Simulation summary

1. LaGa₄Al (Cmcm): DFT-r2SCAN PDOS(EF) of lanthanum 5d orbitals per eV per atom of La 0.48, PDOS(EF) of lanthanum 4f orbitals per eV per atom of La 0.15, PDOS(EF) of gallium 4s orbitals per eV per atom of Ga 0.081, PDOS(EF) of gallium 4p orbitals per eV per atom of Ga 0.27, PDOS(EF) of aluminum 3p orbitals per eV per atom of Al 0.15
2. Ba₂Pd₄Sn₃ (Cmce): DFT-r2SCAN 450 nm reflectance 41 %, 550 nm reflectance 43 %, 633 nm reflectance 53 %, 650 nm reflectance 54 %
3. YSc₃ (Imm2): DFT-r2SCAN fractional change in magnetic moment per fractional change in volume 0.08, bulk modulus 51.4 GPa
4. EuAg₂InS₄ (I4̄2m): DFT-r2SCAN magnetic moment 0.83 μB/atom
5. Pd₂Pt₂Au₃ (C2/m): DFT-r2SCAN PDOS(EF) of palladium 4d orbitals per eV per atom of Pd 1.22, PDOS(EF) of platinum 5d orbitals per eV per atom of Pt 1.37, PDOS(EF) of gold 5d orbitals per eV per atom of Au 0.22
6. Ca₃Pd₄Sn₂P₂ (P3̄m1): DFT-r2SCAN shortest Pd–P bond length 2.54 Å, shortest Pd–Sn bond length 2.72 Å, shortest Ca–Pd bond length 2.88 Å
7. TaRu₂Zn (P4/mmm): DFT-r2SCAN 5d orbital population per Ta atom (occupied states) 3.8, centroid of the occupied Ta 5d PDOS (EF = 0) -3.02 eV, 4d orbital population per Ru atom (occupied states) 7.5, centroid of the occupied Ru 4d PDOS (EF = 0) -2.29 eV, 3d orbital population per Zn atom (occupied states) 9.9, centroid of the occupied Zn 3d PDOS (EF = 0) -6.90 eV
8. MnFeNiAl (F4̄3m): DFT-r2SCAN mean Bader basin volume V_Bader of Mn 10.9 Å³, mean Bader basin volume V_Bader of Fe 14.9 Å³, mean Bader basin volume V_Bader of Ni 15.2 Å³, mean Bader basin volume V_Bader of Al 6.2 Å³
9. FeHfBr₆ (C2/c): r²SCAN+U+rVV10 shifted to the HSE06 gap 589 nm refractive index for polarization 16° off the c-axis 2.10, 589 nm refractive index along an indicatrix axis inclined at 16° to a 2.15, b-axis refractive index at 589 nm 2.16
10. KTlPb₂Cl₆ (R3): r²SCAN+rVV10 energy spacing of the two uppermost valence bands 0.50 eV
11. Rh4PdPt2 (R-3m): DFT-r2SCAN saturation magnetization 0.12 T, P(EF) -9 %
12. HfV₂Mn₃ (P4/mmm): DFT-r2SCAN magnetic moment 0.54 μB/atom
13. ZnSnAsP (Cc): DFT-r2SCAN stiffness matrix element C11 128 GPa, stiffness matrix element C12 24.8 GPa, stiffness matrix element C13 50.1 GPa, stiffness matrix element C22 127 GPa, stiffness matrix element C23 50.1 GPa, stiffness matrix element C33 105 GPa
14. Cs₂UBr₂F₄ (Immm): r²SCAN+U electron DOS effective mass 27 m0, effective density of states in the conduction band at 300 K 3.6e+21 per cm³, energy separation to the next conduction band of the same spin 0.19 eV, energy separation to the opposite-spin conduction band minimum 0.51 eV, density-of-states mass md* for holes 19 m0, VB effective density of states at 300 K 2.1e+21 per cm³
15. BaAg₂GeSe₂S₂ (C2): r²SCAN+rVV10 mean Bader charge on silver atoms 0.34 e, mean Bader charge on barium atoms 1.51 e, mean Bader charge on germanium atoms 1.24 e, mean Bader charge on selenium atoms -0.79 e, mean Bader charge on sulfur atoms -0.92 e
16. Nb (P1̄): DFT-r2SCAN 4d orbital population per Nb atom (occupied states) 4.2, centroid of the occupied Nb 4d PDOS (EF = 0) -1.87 eV
17. SrPd₂Bi₂ (P4/nmm): r²SCAN+rVV10 λ_dip (reflectance) 490 nm, reflectivity at the dip 30 %
18. PbTeF₆ (P2₁/c): DFT-r2SCAN electron effective mass m* 2.20 m0
19. Ni₂Mn₃W(PO₄)₆ (P1): r²SCAN+U stiffness matrix element C44 44.9 GPa, stiffness matrix element C55 34.3 GPa, stiffness matrix element C66 46.1 GPa, stiffness matrix element C14 -15.6 GPa, stiffness matrix element C15 6.2 GPa, stiffness matrix element C16 -5.5 GPa
20. V₂CoRh₃ (Cmmm): DFT-r2SCAN shortest V–Rh bond length 2.57 Å, shortest Co–Rh bond length 2.61 Å
21. C32H30Ag2N4O8 (P-1): r²SCAN+rVV10 2p orbital population per N atom (occupied states) 3.4, normalized first moment of the occupied N 2p projected density of states about the VBM -5.10 eV, 1s orbital population per H atom (occupied states) 0.6, normalized first moment of the occupied H 1s projected density of states about the VBM -6.57 eV
22. Fe₂TiCl₈ (C2/m): r²SCAN+U+rVV10 ΔE_hull 131 meV atom⁻¹, calculated density 2.67 g/cm3
23. La(HSO4)3 (P63): DFT-r2SCAN Vzz(La) 0.78 ×10²¹ V/m², electric field gradient asymmetry η at the lanthanum nucleus 0.00, magnitude of the La quadrupole coupling constant 3.87 MHz, highest-frequency La NQR line 0.828 MHz, Vzz(H) 3.53 ×10²¹ V/m², electric field gradient asymmetry η at the hydrogen nucleus 0.13
24. CsFeZrSe3 (P21/m): r²SCAN+rVV10 mh* along b 4.7 m0, hole effective mass at 3 degrees from the crystallographic a direction 8.4 m0